First-principles data

| Compound | Case | Theory | Remark | Result |
|---|---|---|---|---|
| Si dangling bond (backed by three O) with P in place of the Si near the interface of SiO2 on Si0.5Ge0.5(001) strained to Si | 3.2 Å into the a-SiO₂ from interface 2 | HSE06 | one site in one model | total spin magnetisation in charge state 0 0.00 Bohr magnetons; shortest bond distance from the P atom, to a neighbouring O, charge state 0 1.616 Å; IAO atomic charge of P for the defect in charge state 0 1.31 e |
| an adatom of Fe on free-standing monolayer h-BN | - | HSE06 | such sites, shapes and spins missed their lab check | net spin magnetic moment (q = +1) 3 Bohr magnetons; nearest-neighbor distance of the Fe atom (to N) in the +1 charge state 2.28 Å; Bader partial charge on the Fe atom, cell charge +1 0.82 e; net spin magnetic moment (q = 0) 4 Bohr magnetons; nearest-neighbor distance of the Fe atom (to B) in the 0 charge state 3.99 Å; Bader partial charge on the Fe atom, cell charge 0 0.03 e |